First-principles data

With PBE, we obtain for a (100) slab of orthorhombic Mo1 Ta1 [Cmmm, no. 65] (9.7 Å film) a surface energy per unit area of 3.24 J m-2. Calculations on a (110) slab of tetragonal Al1 Cu2 Ti1 [P4mm, no. 99] (6.2 Å film) with PBEsol (remark: doubtful: it includes the strain energy of another functional's geometry) yield a surface energy per unit area of 1.98 J m-2. Calculations on the (11-20) surface of InGaAlN3 [P3m1] (9.9 Å film) with PBE yield a surface energy per unit area of 1.36 J m-2. Calculations on a (001) slab of monoclinic Hf1 O4 Si1 [P2<sub>1</sub>/c, no. 14] (10.0 Å film) with PBE yield a surface energy per unit area of 0.95 J m-2. Calculations on a (100) slab of tetragonal ordered ZnSe<sub>0.8</sub>Te<sub>0.2</sub> [I-4m2, no. 119] (4.1 Å film) with BLYP+D3(BJ) yield a surface energy per unit area of 0.64 J m-2. Calculations on a (001) slab of B20 NiSi [P2<sub>1</sub>3, no. 198] (11.3 Å film) with PET-OMAD-S (machine-learned potential) yield a surface energy per unit area of 0.97 J m-2. With LDA, we obtain for the (001) surface of Mg2ZnO3 [I4/mmm] (19.0 Å film) (remark: doubtful: it includes the strain energy of another functional's geometry) a surface energy per unit area of 1.17 J m-2. With optB88-vdW, we obtain for the (110) surface of MgIr2Si [Fm-3m] (8.4 Å film) (remark: doubtful: it includes the strain energy of another functional's geometry) a surface energy per unit area of 1.28 J m-2.